Calculated properties

## InGaZnO<sub>4</sub> (indium gallium zinc oxide) (#10), Ir<sub>Ga</sub>, Ga and Zn ordered in rows, charge +1, spin 1/2, about Cs symmetry, nucleus: Zn with 4 O at 1.95 to 2.05 Å, 3.45 Å from the atom with the most spin, mean of 2 alike
PBEsol on HSE06 geometries results
quadrupole coupling eQVzz/h of ⁶⁷Zn: 17.7 MHz
net spin on the atom (in its Voronoi cell): 0.011 electrons

## ZB indium monophosphide, O<sub>P</sub>, net charge +1 per defect, number density 1 x 10^20/cm^3, scattering by free charge carriers excluded
r²SCAN + T-matrix and Boltzmann transport results
remark: this method missed its lab check on dopants that give free carriers; the defect's scattering is probably a little low; the change in the bonds probably reaches beyond the atoms calculated
mean phonon-defect scattering rate from the force-constant change alone (0.5 THz): 0.0038 ns⁻¹
mean phonon-defect scattering rate from the force-constant change alone (1 THz): 0.21 ns⁻¹
mean phonon-defect scattering rate from the force-constant change alone (1.5 THz): 3.3 ns⁻¹
mean phonon-defect scattering rate from the force-constant change alone (2 THz): 26 ns⁻¹
mean phonon-defect scattering rate from the force-constant change alone (3 THz): 26 ns⁻¹

## oxygen vacancy with 2 incorporated fluorine atoms near the interface of amorphous HfO<sub>2</sub> on amorphous In<sub>2</sub>O<sub>3</sub>, distance from interface 1 into the amorphous In<sub>2</sub>O<sub>3</sub>: 2.4 Å
r²SCAN results
remark: one site in one model; a lower structure may be missing; not checked against measurements
binding energy (positive if bound) relative to 2 separate atoms of interstitial F 5.8 Å into the amorphous In2O3 (Fermi level at the VBM of amorphous In2O3): -0.24 eV
binding energy (positive if bound) relative to 2 separate atoms of interstitial F 5.8 Å into the amorphous In2O3 (Fermi level at mid-gap of amorphous In2O3): 1.63 eV
binding energy (positive if bound) relative to 2 separate atoms of interstitial F 5.8 Å into the amorphous In2O3 (Fermi level at the CBM of amorphous In2O3): 1.63 eV

## layer of adsorbed C2H5C5H4 on a Mo(110) slab, 1.12 nm² surface supercell
optB88-vdW//rev-vdW-DF2 results
remark: not checked against measurements; at best metastable in rev-vdW-DF2; a forced packing, past saturation
mean formation energy per adsorbate (4.5 per nm², against CH4(g) and H2(g)): 5.98 eV

## isolated neutral H–P atom pair, lowest-energy electronic state found
scalar-relativistic r²SCAN results
highest occupied orbital energy (1.2 Å apart): -6.59 eV

## a-In-Zn-O (cation ratio In:Zn = 1:3), O atom (bonded to 1 In and 3 Zn; 3.30 Å from the defect) at interstitial H (charge -1; as a hydroxyl; nearest metals Zn at 2.3 Å, Zn at 2.4 Å, Zn at 2.5 Å, Zn at 2.7 Å and Zn at 2.9 Å)
r²SCAN results
remark: such values missed their lab check; a learned potential made the glass; it may ionize in a larger cell; metals trap two of the electrons, and in HSE06 such forms are almost never as stable as charge +1; includes a lasting rearrangement of the glass
quadrupole coupling C_Q of ¹⁷O: 2.82 MHz
field-gradient asymmetry η: 0.46

## polar Pca2₁ phase of HfO<sub>2</sub> with 6.25 cat.% Sc and compensating vacancies on 1.56% of O sites, (001) film, -2% biaxial strain, one Hf<sub>30</sub>Sc<sub>2</sub>O<sub>63</sub> SQS
r²SCAN+rVV10 results
remark: not checked against measurements
mean static permittivity (at fixed strain): 19.5
static permittivity normal to the film (at fixed strain): 21.0
mean optical permittivity: 4.71
static permittivity along the long axis a (at fixed strain): 17.3
static permittivity along b (at fixed strain): 20.1
static permittivity along the polar axis c (at fixed strain): 21.0

## thermal ALD of Al3Sc on Al/Sc-terminated Al3Sc(111) from Sc(N(CH3)2)3, then Al(CH3)3, then H2, doses: 10 Pa for 2 s then 100 Pa for 10 s then 100 Pa for 10 s, with 5 s purges
a mean-field microkinetic model on r²SCAN+rVV10//rev-vdW-DF2 (worse than guessing on published processes) results
remark: this model missed its lab check; growth from the precursor alone may be false; the model has no sink for the precursor's carbon, so any that stays limits growth; saturation is unsure, as dense layers rebuild the surface; no growth of Al3Sc, with solid ScN favoured; that may be false, as this functional puts deposition too far uphill; not yet steady
net Al growth per cycle (100 °C): 0.0057 atoms/nm²
net Sc growth per cycle (100 °C): 0.00 atoms/nm²
net Al growth per cycle (200 °C): 0.017 atoms/nm²
net Sc growth per cycle (200 °C): 0.00 atoms/nm²

## a-Ga-Zn-O (cation ratio Ga:Zn = 1:2), Zn atom (neighbours O at 1.89, 1.96 and 2.03 Å; nearest metal Zn at 2.86 Å; 1.92 Å from the defect) at an O vacancy (charge +1; the missing O was bonded to 1 Ga and 3 Zn; nearest metals Zn at 1.6 Å, Zn at 1.9 Å, Zn at 2.2 Å, Ga at 3.2 Å and Zn at 3.2 Å)
LAK on r²SCAN geometries results
remark: a learned potential made the glass; this form is never the stable one in HSE06
net s spin on the atom (in its PAW sphere): 0.032 electrons
net p spin on the atom (in its PAW sphere): 0.040 electrons
net d spin on the atom (in its PAW sphere): 0.013 electrons

## bare (100) face of TiN, C atom (bonded to 3 H and C) of intact adsorbed Pt(MeCp)Me3, at a coverage of 0.86/nm²
RPBE ΔSCF on r²SCAN+rVV10 geometries results
remark: its lab check passed, but had no case like this; partly dissociated, with a bond stretched by over 18%
core-level C 1s binding energy (from the Fermi level, calibrated to one measured line): 285.70 eV

## Ge3≡Ge• dangling bond near the GeO<sub>2</sub>/Ge(001) interface, 1.5 Å into the Ge from interface 2, total charge 0, reaction: Ge-H → bare Ge + H in a nearby bond
RPBE + transition-state theory with a kT/h prefactor results
remark: one path at one site in one model; may include a change elsewhere in the stack; more than one step, with one saddle converged; the products have a lower arrangement; not checked against measurements
log10 of the zero-point-corrected reverse rate per second (at 125 °C): 7.3
log10 of the zero-point-corrected reverse rate per second (at 400 °C): 9.9

## SiO<sub>2</sub> (amorphous, 4.1 surface OH per nm²), C atom (in C6H14NSi; bonded to 3 H and Si; one of 2 alike) of the adsorbed product of the step O-H* + SiMe3(NC4H8) → O-SiMe2(NC4H8)* + CH4, at a coverage of 0.69/nm²
PBEsol ΔSCF on r²SCAN+rVV10 geometries results
remark: its lab check passed, but had no case like this; one small patch, and a learned potential made the glass; the surface is metastable, as it has a lower form; the product may have lower forms
core-level C 1s binding energy (from the vacuum level of the adsorbate-free surface, calibrated to one measured line): 289.92 eV

## dissociation of adsorbed CH<sub>3</sub>CH<sub>2</sub>I into adsorbed CH<sub>2</sub>CH<sub>2</sub>I and H on CH<sub>3</sub>-precovered Ru(0001) (5.9 CH<sub>3</sub> per nm²), 1.02 nm² surface supercell
harmonic transition-state theory on RPBE//rev-vdW-DF2 results
remark: the saddle is mainly another motion than the bond's breaking; further bonds break past the saddle
log10 of the forward rate constant in s⁻¹ (200 °C): 4.4
log10 of the forward rate constant in s⁻¹ (300 °C): 5.7
log10 of the forward rate constant in s⁻¹ (400 °C): 6.7

## bare (110) face of RuAl, surface Ru atom (bonded to 6 Al and 4 Ru, and to 2 Cl of the adsorbate; 0.2 Å above the adsorbate-free surface's top heavy atom) beside reacted SnCl4 (split into Cl2Sn (on Ru) and 2 × Cl (on Al and Ru)), at a coverage of 1.00/nm²
RPBE ΔSCF on r²SCAN+rVV10 geometries results
remark: its lab check passed, but had no case like this; its calibration, in a metal, may not carry over; other products may be lower
core-level Ru 3d5/2 binding energy (from the Fermi level, calibrated to one measured line): 278.89 eV

## bare Al(111), F atom (in F5W; bonded to W, and to Al of the surface; one of 2 alike) of reacted WF6 (split into F5W (on Al) and F (on Al)), coverage 0.91 per nm²
PBEsol ΔSCF on r²SCAN+rVV10 geometries results
remark: not checked against measurements; other products may be lower
core-level F 1s binding-energy shift (relative to F bonded to W in gaseous WF6, after adding the adsorbate-free surface's work function): -4.38 eV

## interstitial H in amorphous Ga-Zn oxide (Ga:Zn = 5:1), charge +1, as a hydroxyl whose O is bonded to Zn at 1.98 Å, Ga at 2.11 Å, Ga at 2.18 Å, with the next O 2.11 Å from H
r²SCAN results
remark: a learned potential made the glass; this method's wavenumbers just missed their lab check
harmonic O-H stretch wavenumber: 3684 cm-1
O-H bond length: 0.969 Å
Bader charge of H: 0.59 e

## cubic gallium(III) antimonide, Si<sub>Ga</sub>, net charge +1 per defect, number density 1 x 10^20/cm^3, scattering by free charge carriers excluded
HSE06 (partly with r²SCAN force constants) + T-matrix and Boltzmann transport results
remark: the same calculation in r2SCAN missed its lab check on dopants that give free carriers; the defect's scattering is probably a little low
lattice thermal conductivity at 300 K (with only the defect's force-constant change): 37.5 W/(m K)

## Si(111) surface with each topmost Si atom bonded to one H atom, etch step (*Si)3Si• + CH3Cl(g) → (*Si)3SiCl + CH3(g) (the dangling bond taking Cl from CH3Cl), 1.15 nm² supercell
transition-state theory on HSE06-D3(BJ)//r²SCAN+rVV10 with a ωB97M-V cluster correction results
remark: r2SCAN+rVV10 missed its lab check on barriers; semilocal DFT tends to lower or remove radicals' barriers
log10 of the rate of crossing the barrier in s⁻¹ (from the gas at 1 Torr, per free site, 25 °C): -2.5
log10 of the rate of crossing the barrier in s⁻¹ (from the gas at 1 Torr, per free site, 250 °C): 0.1
log10 of the rate of crossing the barrier in s⁻¹ (from the gas at 1 Torr, per free site, 600 °C): 1.8
log10 of the rate constant of crossing the barrier in s⁻¹ (from the adsorbed state, 25 °C): 3.4
log10 of the rate constant of crossing the barrier in s⁻¹ (from the adsorbed state, 250 °C): 7.3

## amorphous Si<sub>3</sub>N<sub>4</sub> with surface densities of 4.3 NH<sub>2</sub> and 4.3 NH per nm², GeH4 adsorbed, 1.16 nm² surface unit cell
transition-state theory on r²SCAN+rVV10 results
remark: not checked against measurements; one patch of a glass that a learned potential made; the slab has a lower form
Arrhenius activation energy of molecular desorption (250 °C): 0.22 eV
log10 of the prefactor of molecular desorption in s⁻¹ (250 °C): 14.6
log10 of the rate constant of molecular desorption in s⁻¹ (150 °C): 11.9
log10 of the rate constant of molecular desorption in s⁻¹ (250 °C): 12.4
log10 of the rate constant of molecular desorption in s⁻¹ (350 °C): 12.7
log10 of the rate constant of molecular desorption in s⁻¹ (450 °C): 12.9

## gaseous ScCp2(NHtBu)
PBE0-D3(BJ) results
dipole moment: 0.39 D
HOMO energy: -6.02 eV
calculated HOMO-LUMO gap: 4.85 eV
zero-point energy: 804.8 kJ/mol
standard entropy at 298 K: 539 J/(mol K)
harmonic wavenumber of the strongest infrared band: 803 cm-1

## amorphous In-Ga-Zn-O (In:Ga:Zn = 1:2:1), Ga atom (bonded to 4 O; 3.06 Å from the defect) at interstitial H (charge -1; as H on metal; nearest metals Ga at 1.6 Å, Zn at 2.1 Å, Ga at 2.7 Å, Ga at 3.1 Å and Ga at 3.2 Å)
LAK on r²SCAN geometries results
remark: such values missed their lab check; a learned potential made the glass; usually not the lowest form at this charge; includes a lasting rearrangement of the glass; the sign means little, as η is near 1
quadrupole coupling C_Q of ⁷¹Ga: -13.4 MHz

## gas-phase reaction BHF2 → BF + HF
optB88-vdW//PBE0-D3(BJ) results
remark: the same calculation in ωB97M-V missed its lab check on main-group barriers
activation enthalpy at 298 K (one step): 395.1 kJ/mol

## wurtzite zinc monoxide, P<sub>O</sub>, charge -1, atom: P with 4 Zn at 2.21 Å, part of the defect
HSE06 ΔSCF on r²SCAN geometries results
remark: such values missed their lab check, which had only other elements
core-level P 2p binding-energy shift (relative to P on Zn's site at charge +3): -9.26 eV

## pristine α-Al<sub>2</sub>O<sub>3</sub>(0001), etch step *Al + *OH + HF(g) → *Al-F + H2O(g) (HF turning OH into H2O; once the site has reacted with 1 HF), surface unit cell of 1.37 nm²
r²SCAN+rVV10 results
zero-point correction to the adsorption energy before reaction: 0.09 eV

## freestanding (101)-oriented tetragonal HfO<sub>2</sub> (P42/nmc) thin film with a thickness of 10 cation layers, indices based on a 3.6 × 3.6 × 5.2 Å unit cell, bare surfaces
r²SCAN+rVV10 results
remark: not checked against measurements
surface energy (mean of both faces): 1.56 J/m2
energy relative to the bulk monoclinic (P21/c) phase: 345.0 meV per cation
energy of the crystal that it was cut from relative to the bulk monoclinic (P21/c) phase: 127.8 meV per cation
magnitude of the difference between its faces' vacuum levels: 0.00 eV

## amorphous In-Ga-Zn-O (In:Ga:Zn = 1:1:2), Ga atom (bonded to 4 O; 3.40 Å from the defect) at an O vacancy (charge +2; the missing O was bonded to 1 In, 1 Ga and 2 Zn; nearest metals Zn at 2.4 Å, Zn at 2.4 Å, Ga at 2.6 Å, Zn at 3.3 Å and Ga at 3.4 Å)
HSE06 on r²SCAN geometries results
remark: such values missed their lab check; a learned potential made the glass; includes a lasting rearrangement of the glass
quadrupole coupling C_Q of ⁷¹Ga: 37.1 MHz

## Pt (Fm-3m), cleavage on the (110) plane
r²SCAN results
remark: this method missed its lab check; a lower, probably false magnetic state was set aside; leaves out plastic flow and lattice trapping
Griffith mode-I fracture toughness (lowest over the crack front's directions): 0.78 MPa m^0.5
Griffith mode-I fracture toughness (highest over the crack front's directions): 0.79 MPa m^0.5

## HfO<sub>2</sub> with the monoclinic P21/c structure and dual cation substitution by La (12.5%) and Nb (12.5%), zero external stress, random alloy modelled by one Hf<sub>24</sub>La<sub>4</sub>Nb<sub>4</sub>O<sub>64</sub> SQS
PBEsol results
remark: not checked against measurements
shortest edge of the pseudocubic cell: 5.157 Å
middle edge of the pseudocubic cell: 5.246 Å
longest edge of the pseudocubic cell: 5.316 Å

## α-AlF<sub>3</sub>(01-12) at the pentacoordinated surface site, reaction Al(hfac)2* + F* + Hhfac(g) → Al(hfac)3* + HF(g) at a top Al atom (originally bonded to 5 F), surface unit cell of 1.92 nm²
rev-vdW-DF2//r²SCAN+rVV10 results
remark: not checked against measurements; a state may be metastable
reaction energy of the ligand's uptake: 0.92 eV

## HfO<sub>2</sub>:Mn (6.25 cat%) in the monoclinic P21/c phase with compensating V_O on 3.12% of sites, zero external stress, random alloy modelled by one Hf<sub>30</sub>Mn<sub>2</sub>O<sub>62</sub> SQS
PBEsol results
remark: not checked against measurements
energy relative to the polar Pca21 phase: -55.2 meV per formula unit

## short-circuited Mo(110)/Hf<sub>0.5</sub>Zr<sub>0.5</sub>O<sub>2</sub>(001)/Mo(110) capacitor with a polar Pca2_1 film, 8 cation planes thick, ordered alloy, at -1% biaxial strain, bcc Mo strained to fit the film, abrupt single-domain model, polarization counted from cubic fluorite, at the interface that the polarization points away from
r²SCAN+rVV10 results
remark: not checked against measurements
distance from the film's outermost cations to the electrode's first plane: 2.80 Å
buckling of the electrode's first plane: 0.31 Å
Bader charge of the nearer half of the electrode: 3.00 e/nm²
mean Bader charge of the film's outermost O: -1.24 e
greatest height of the film's O beyond its outermost cations: 1.36 Å

## bare Rh(111), H2 adsorbed, 0.99 nm² cell
RPBE//r²SCAN+rVV10 results
remark: not checked against measurements; its electronic state is in doubt; r2SCAN+rVV10's magnetism here may be an artefact; the adsorbed molecule has a nearly broken bond
molecular adsorption energy (negative if bound): -0.21 eV